Calculated properties

compound	case	theory	remark	change in transition-state energy from the clean surface, with both energies relative to the gas [eV]
Mo((CH3)3CN)2Cl2* → Mo((CH3)3CN)Cl2* + (CH3)3CN* over Mo(110) at 24.0 preadsorbed B per nm²	periodic surface cell of 1.75 square nanometres	RPBE//rev-vdW-DF2	the barrier may be far too high, as the path may not begin at the reactant's lowest pose; the search may have missed a lower arrangement of the layer; the clean surface was searched harder than the layer	2.65
reaction Rh(acac)(cod)* → Rh(CH3C(O)CHC(CH2)O)(cod)* + H* on Rh(111) precovered with 15.9 Zn per nm²	1.57 nm² cell, acac: acetylacetonate, cod: 1,5-cyclooctadiene	rev-vdW-DF2	this method missed its lab check on clean surfaces' barriers; it binds differently on the clean surface	2.79
the reaction CH3OH* → CH2OH* + H* on Ir(211) precovered with 1.6 acac per nm²	1.82 nm² cell, acac: acetylacetonate	r²SCAN+rVV10//rev-vdW-DF2	the same calculation in rev-vdW-DF2 missed its lab check on clean surfaces' barriers; the layer has a lower arrangement that the search missed; the layer rearranges into a higher form than its reference, and a lower one may exist; the search may have missed a lower arrangement of the layer; the clean surface's cell may differ in width	0.13
N2H4* decomposition to 2 NH2* on the acetylacetonate-covered Ru(10-15) surface (1.8 ligands/nm²)	1.69 nm² cell, acac: acetylacetonate	optB88-vdW//rev-vdW-DF2	the same calculation in rev-vdW-DF2 missed its lab check on clean surfaces' barriers; the clean surface's cell may differ in width	-0.34